DFT results

* AlHf₃N₅ (Pnma, orthorhombic): r²SCAN density 9.39 g/cm³, energy above competing phases 39 meV/atom, cohesive energy 6.96 eV/atom
* Hf₂Ni₃Si₄ (Cmce, orthorhombic): r²SCAN density 8.98 g/cm³, energy above competing phases -4 meV/atom, cohesive energy 5.80 eV/atom, states at Fermi level 0.33 per eV per atom
* Mg₃CrN₄ (Pmn2₁, orthorhombic): r²SCAN density 3.14 g/cm³, energy above competing phases -48 meV/atom, cohesive energy 4.35 eV/atom
* Ni₂ZnAs₂ (Pnnm, orthorhombic): r2SCAN+rVV10 density 7.65 g/cm³, energy above competing phases 68 meV/atom, cohesive energy 3.74 eV/atom, states at Fermi level 0.46 per eV per atom
* NiMoCl₆ (R-3, rhombohedral): r2SCAN+U+rVV10 density 3.61 g/cm³, energy above competing phases 59 meV/atom
* Ag3VS4 (P-43m): r²SCAN density 3.89 g/cm³, energy above competing phases 30 meV/atom
* WMo₂B₂ (Cmmm, orthorhombic): r²SCAN density 11.56 g/cm³, energy above competing phases 52 meV/atom, cohesive energy 6.69 eV/atom, states at Fermi level 0.45 per eV per atom
* Sc7Pd3H8 (P4/mmm): r²SCAN density 4.96 g/cm³, energy above competing phases 3 meV/atom, cohesive energy 4.09 eV/atom, states at Fermi level 0.35 per eV per atom
* CdGaAsO (P1, triclinic): r2SCAN+rVV10 density 6.18 g/cm³, energy above competing phases 86 meV/atom, cohesive energy 3.51 eV/atom, states at Fermi level 0.01 per eV per atom
* Mo₃Fe₂C (P4₁32, cubic): r²SCAN density 8.89 g/cm³, energy above competing phases 126 meV/atom, cohesive energy 5.58 eV/atom, states at Fermi level 0.83 per eV per atom
* VSn (P6/mmm, hexagonal): r²SCAN density 6.88 g/cm³, cohesive energy 4.09 eV/atom, states at Fermi level 0.399 per eV per atom
* GdCuO₃ (R-3c, rhombohedral): r2SCAN+U density 8.21 g/cm³, energy above competing phases 85 meV/atom